Computed values

Within r2SCAN, Mn₂RhSe₄ in Cm is found to have a minimum rhodium–selenium bond distance d_min of 2.49 Å and a minimum manganese–selenium bond distance d_min of 2.51 Å.
Within r2SCAN, Sc₄RhCu₂Zn in R3̄m is found to have a minimum scandium–rhodium bond distance d_min of 2.75 Å, a minimum scandium–copper bond distance d_min of 2.78 Å and a minimum scandium–zinc bond distance d_min of 2.84 Å.
Ba7Tl3O2 in Cmmm was studied in r2SCAN, where its minimum barium–oxygen bond distance d_min equals 2.68 Å, its first-neighbor distance r(Tl–Tl) equals 3.63 Å and its minimum barium–thallium bond distance d_min equals 3.65 Å.
Within r2SCAN, Ba₃Ni₄In₄ in I4̄3m is found to have a first-neighbor distance r(Ni–Ni) of 2.49 Å, a minimum nickel–indium bond distance d_min of 2.64 Å and a minimum barium–indium bond distance d_min of 3.35 Å.